Calculated properties

r2SCAN+rVV10 predicts that Ru(EtCp)2 adsorbed on bare β-Mo2N(001) (coverage 0.69 per nm², intact) (remark: partly dissociated, with a bond stretched by over 18%; the surface is metastable, as it has a lower form) has a largest change in d(C–H) from the free to the adsorbed molecule of 0.065 Å. r2SCAN+rVV10 gives Mo(NtBu)2(NMe2)2 adsorbed on Ru(0001), with a quarter layer of O in hcp hollows (2×2) (coverage 0.57 per nm², intact) a largest change in d(C–H) from the free to the adsorbed molecule of 0.019 Å.